Compound	System	Theory	Remark	Result
a-HfO₂ (6.7 OH/nm²)	reaction C5H7O2* + H2O → Hacac + OH* at a full inhibitor layer of acetylacetone (enol) (bound by Hacac + OH* → C5H7O2* + H2O; 3.3 per nm²), supercell area of 1.19 nm²	optB88-vdW//r²SCAN+rVV10	r2SCAN+rVV10 missed its lab check on layers' densities and losses; one patch of a glass that a learned potential made; the gaseous product is hardly bound there	ΔE, separated reactants → adsorbed products 1.04 eV
a-SiO₂ (4.1 OH/nm²)	reaction O-[C5H10F3Si]* + MoO2Cl2 → O-MoOCl2(O[C5H10F3Si])* at a full inhibitor layer of (dimethylamino)dimethyl(3,3,3-trifluoropropyl)silane (bound by SiMe2(C2H4CF3)(NMe2) + H* → SiC5H10F3* + C2H7N; 2.1 per nm²), supercell area of 1.45 nm²	ωB97M-V//r²SCAN+rVV10	not checked against measurements; one patch of a glass that a learned potential made; the slab has a lower form	ΔE, separated reactants → adsorbed products -0.25 eV
TiN(111), with a full layer of O in the places of the next N, and H on one O in three	reaction CoCp(CO)2 → Co(C5H5)(CO)* + CO (CoCp(CO)2 = dicarbonyl(cyclopentadienyl)cobalt), 0.93 nm² cell	optB88-vdW//r²SCAN+rVV10	not checked against measurements; a structure isn't fully relaxed	ΔE, separated reactants → adsorbed products 0.68 eV; energy required to desorb the gaseous product 0.31 eV
bare (100) face of copper	reaction Ru(EtCp)2 → C14H17Ru* + H* (by C-H scission; Ru(EtCp)2 = bis(ethylcyclopentadienyl)ruthenium) at a full inhibitor layer of butanethiol (bound by BuSH → C4H9S* + ½ H2; 5.9 per nm²), less one molecule per cell,, supercell area of 1.01 nm²	rev-vdW-DF2//r²SCAN+rVV10	not checked against measurements; a surface atom is drawn up, over an unknown barrier; the reference layer relaxed to a lower form	ΔE, separated reactants → adsorbed products 1.09 eV
bare (0001) face of ruthenium	reaction Mn(EtCp)2 → C14H17Mn* + H* (by C-H scission; Mn(EtCp)2 = bis(ethylcyclopentadienyl)manganese), supercell area of 1.01 nm²	r²SCAN+rVV10	not checked against measurements; other bonds change too; the gas's spin state is unsure	ΔE_rxn (separated reactants → adsorbed products, surface annealed) -5.26 eV
bare (110) face of tungsten	reaction Ru(EtCp)2 → C14H17Ru* + H* (by C-H scission; Ru(EtCp)2 = bis(ethylcyclopentadienyl)ruthenium) at a full inhibitor layer of aniline (bound by aniline → C6H6N* + ½ H2; 2.7 per nm²), less one molecule per cell,, supercell area of 1.48 nm²	rev-vdW-DF2//r²SCAN+rVV10	not checked against measurements; a spectator ligand has slipped on or left its metal	ΔE, separated reactants → adsorbed products -0.99 eV
wurtzite CoO(0001) with 5.7 bridging OH per nm² (a model of cobalt's native oxide), carrying the product of O-H* + Mo(NMe2)4 → O-Mo(NMe2)3* + HNMe2	reaction Mo(NMe2)3* + H2 → MoH(NMe2)2* + HNMe2, supercell area of 1.40 nm²	rev-vdW-DF2//r²SCAN+rVV10	not checked against measurements; its electronic state is in doubt; the precursor's own reaction is doubtful; the reference surface relaxed to a lower form; this method nearly closes the oxide's gap	net reaction energy with reactants and products at infinite separation 0.40 eV
amorphous MoO₃ slab with a surface OH density of 4.1 per nm², modeling the native oxide on molybdenum	reaction Ru(tmm)(CO)3 → Ru(tmm)(CO)2* + CO (Ru(tmm)(CO)3 = tricarbonyl(trimethylenemethane)ruthenium) at a full inhibitor layer of pyridine (bound by pyridine → C5H4N* + H*; 2.0 per nm²), less one molecule per cell,, supercell area of 1.46 nm²	rev-vdW-DF2//r²SCAN+rVV10	not checked against measurements; one patch of a glass that a learned potential made	ΔE, separated reactants → adsorbed products 0.59 eV; net reaction energy with reactants and products at infinite separation 0.83 eV